Calculated properties

Within hybrid DFT (HSE06), AlCrO3 (C2/c) is found to have a calculated band gap of 4.7 eV.

Hf4Zr4TlSi8Sb4Te4 (Cmmm) was studied in r2SCAN+rVV10, where its density equals 7.47 g/cm³, its energy above competing phases equals 24 meV/atom, its cohesive energy equals 5.21 eV/atom and its states at Fermi level equals 0.21 per eV per atom.

Within hybrid DFT (HSE06), LiZn2BS4 (I-4) is found to have a volume of 17 Å³/atom.

A (4-2-23)-oriented surface of Zr2BeB3 (R-3) was studied in DFT (r2SCAN), where its surface energy equals 2.8 J/m2.